{"formula": "Fe4CuNi2", "sg": "#166", "xc": "PET-OMat-S (machine-learned potential)", "stiffness matrix element C11 [GPa]": 255.7, "stiffness matrix element C12 [GPa]": 132.9, "stiffness matrix element C13 [GPa]": 73.40, "stiffness matrix element C33 [GPa]": 319.8, "stiffness matrix element C44 [GPa]": 22.38}
{"formula": "SnIn2SiO6", "sg": "#87", "xc": "DFT (PBEsol)", "remark": "doubtful: it includes the strain energy of another functional's geometry", "ΔH_f [eV/atom]": -1.59}
{"formula": "Sc2InN3", "sg": "#71", "case": "uniaxially strained by -1.2% along [100]", "xc": "hybrid DFT (HSE06)", "calculated band-gap energy [eV]": 2.26}
{"formula": "CoRu", "sg": "#194", "xc": "DFT (PBEsol)", "net spin moment [μB per atom]": 0.60}
{"formula": "Se5O", "sg": "#5", "xc": "DFT (r2SCAN)", "calculated band-gap energy [eV]": 0.80}
{"formula": "divanadium pentoxide (V2O5)", "sg": "#139", "case": "pressurized to 1.5 GPa", "xc": "DFT (PBE)", "lattice constant a [Å]": 4.982, "unit cell dimension c [Å]": 8.763, "D_calc [g/cm3]": 2.777, "mean NN distance [Å]": 1.789, "experiment": "V2O5 (rhombic, Pmmn) at ambient pressure: density = 3.357 g/cm³ (291 K)"}
{"formula": "Mg2GeO4", "sg": "Fd-3m", "xc": "DFT (PBE)", "average electron effective mass [mₑ]": 0.33}
{"formula": "PbTiCl6", "sg": "Pmma", "xc": "DFT-LDA", "remark": "doubtful: it includes the strain energy of another functional's geometry", "ΔH_f [eV/atom]": -1.30}
{"formula": "HfZrCN", "sg": "Pmm2", "xc": "MACE-MPA-0 (machine-learned potential)", "volume [A^3/atom]": 12.4}
{"formula": "TiSn3S4Se4", "sg": "#8", "xc": "SCAN", "calculated band-gap energy [eV]": 0.33}
{"formula": "ordered Ge2.5Si0.5N4", "sg": "#82", "xc": "DFT (r2SCAN)", "remark": "doubtful: it includes the strain energy of another functional's geometry", "ΔH_f [eV/atom]": -0.30}
{"formula": "Pb2SnTiO6", "sg": "#123", "xc": "PBE0", "calculated band-gap energy [eV]": 3.78}